crystal, symmetry, system, theory, result
CdSbP, "P3m1, No. 156", -, optB88-vdW, electronic density of states near the Fermi level (within about 0.2 eV) 0.374 states/eV per atom; Voigt–Reuss–Hill shear modulus 18.39 GPa; VRH Young's modulus 47.57 GPa; C11 73.97 GPa; C12 16.37 GPa; C13 27.63 GPa
In3Ga2P3Bi2, "R3m, No. 160", cell parameters taken from In3Ga2P3Sb2, HLE17, electronic density of states near the Fermi level (within about 0.2 eV) 0.100 states/eV per atom
LaYMn2Co2Sb4, "C222, No. 21", -, DFT (PBEsol), electronic density of states near the Fermi level (within about 0.2 eV) 1.007 states/eV per atom; DOS spin polarization near E_F -49.59 %; maximum local spin moment 2.937 Bohr magnetons
V2SSeTe2, "R3m, No. 160", cell parameters taken from Zr2SSeTe2, HLE17, electronic density of states near the Fermi level (within about 0.2 eV) 0.753 states/eV per atom; DOS spin polarization near E_F 53.66 %; maximum local spin moment 2.389 Bohr magnetons